| crystal | symmetry | system | theory | remark | result |
|---|---|---|---|---|---|
| Ag2Zn(CO3)2 | R-3 | - | HSE06 | - | high-frequency dielectric constant ε_∞ 3.37; index of refraction 1.84; birefringence Δn 0.219; normal-incidence reflectivity from ε_∞ 0.087; electronic dipole polarizability 12.9 Å³ per formula unit |
| Ca4TbO(BO3)3 | Cm | - | r2SCAN | 4f levels left out | upper limit of the energy barrier to polarisation reversal 401 meV atom⁻¹; intrinsic coercive field E_c (upper bound) 231 MV/cm; excess energy of the non-polar reference phase over the polar crystal 401 meV atom⁻¹ |
| hexagonal Nd(ClO4)3 (neodymium(III) perchlorate) | P6_3/m | - | r2SCAN | - | rms atomic displacement of neodymium per Cartesian direction at 298 K 0.101 Å; rms atomic displacement of chlorine per Cartesian direction at 298 K 0.105 Å; rms atomic displacement of oxygen per Cartesian direction at 298 K 0.157 Å |
| Gd2GeO5 | Pnma | - | r2SCAN | - | maximum phonon frequency 824 1/cm; highest zone-centre LO frequency 824 1/cm; phonon band center 340 1/cm; θ_D (from mean phonon frequency) 653 K; maximum phonon gap 36 1/cm; zero-point energy (ZPE) 63.3 meV atom⁻¹ |
| tetragonal YbClF | P4/nmm | - | r2SCAN | - | shortest Yb–F bond length 2.39 Å; shortest Yb–Cl bond length 2.93 Å |
| monoclinic SnAlInF6 | Cm | - | r2SCAN+rVV10 | - | In-projected mean phonon frequency 69 1/cm; Al-projected mean phonon frequency 445 1/cm; Sn-projected mean phonon frequency 108 1/cm; F-projected mean phonon frequency 286 1/cm |
| CsSrCl3 | P4/mbm | holes | HSE06 with spin–orbit coupling | - | S at carrier concentration 1e+18 cm⁻³ and T = 900 K 869 μV/K; S at carrier concentration 1e+19 cm⁻³ and T = 900 K 670 μV/K; S at carrier concentration 1e+20 cm⁻³ and T = 900 K 472 μV/K; S at carrier concentration 1e+21 cm⁻³ and T = 900 K 277 μV/K |
| orthorhombic CuInO5P | Pnma | - | r2SCAN and HSE06 | - | wavenumber of the most intense infrared band 962 1/cm; intensity of the strongest IR band 1217 km/mol; combined IR intensity of all vibrational modes 5705 km/mol; frequency of the highest polar LO mode 1184 1/cm |
| tetragonal AlKSiS4 | I-4 | - | r2SCAN+rVV10 | - | K-projected mean phonon frequency 129 1/cm; Al-projected mean phonon frequency 330 1/cm; Si-projected mean phonon frequency 383 1/cm; S-projected mean phonon frequency 245 1/cm |
| LaSn2 | Cmmm | - | r2SCAN | - | √⟨u_a²⟩ of La at 298 K 0.088 Å; b-axis RMS displacement of La at 298 K 0.094 Å; root-mean-square displacement of lanthanum along the c axis at 298 K 0.086 Å; √⟨u_a²⟩ of Sn at 298 K 0.106 Å; b-axis RMS displacement of Sn at 298 K 0.130 Å; root-mean-square displacement of tin along the c axis at 298 K 0.110 Å |
| orthorhombic SrBa2O3 | Fddd | - | r2SCAN | - | maximum phonon frequency 437 1/cm; highest zone-centre LO frequency 437 1/cm; phonon band center 179 1/cm; θ_D (from mean phonon frequency) 343 K; maximum phonon gap 0 1/cm; zero-point energy (ZPE) 33.2 meV atom⁻¹ |
| Cs3Sc2Cl9 | R-3c | - | r2SCAN+rVV10 | - | rms atomic displacement of cesium per Cartesian direction at 0 K 0.051 Å; rms atomic displacement of scandium per Cartesian direction at 0 K 0.050 Å; rms atomic displacement of chlorine per Cartesian direction at 0 K 0.064 Å |
| orthorhombic Ni3K2S4 | Fddd | - | r2SCAN | - | frequency of the highest polar LO mode 367 1/cm |
| Y2RuPd | P4/mmm | - | r2SCAN | - | TCR at 300 K 0.36 % per K; ρ(77 K) 1.9 μΩ·cm; 8 nm wire resistivity at 300 K along the best of three axes 11 μΩ·cm; current-weighted electron mean free path at 300 K 22 nm; Drude lifetime τ_D at T = 300 K 33 fs; electronic thermal conductivity from the Wiedemann–Franz law at 300 K 67 W m⁻¹ K⁻¹ |
| hexagonal CaAl12O19 (CA6) | P6_3mc | calculated at 600 K | r2SCAN | - | 50% thermal conductivity accumulation frequency 254 1/cm; 90% thermal conductivity accumulation frequency 562 1/cm |
| cubic In7GeIrO8 | F-43m | holes | r2SCAN with spin–orbit coupling | The undoped crystal's own electrons and holes change the coefficient by 10 μV/K or more up to 10¹⁸ per cm³ at 600 K and up to 10²⁰ at 900 K, and the second set's often at heavier doping and lower temperature too. Those values, of which some even have their sign reversed, hang on the gap, and on giving electrons and holes the same relaxation time. r2SCAN usually makes a gap too narrow. HSE06 gives these bands a gap of 1.29 eV; The holes are so heavy that they may hop rather than move in bands, which the calculation assumes | peak thermoelectric power factor per relaxation time at 300 K 14 ×10¹⁰ W/(m K² s); peak thermoelectric power factor per relaxation time at 600 K 14 ×10¹⁰ W/(m K² s); peak thermoelectric power factor per relaxation time at 900 K 13 ×10¹⁰ W/(m K² s) |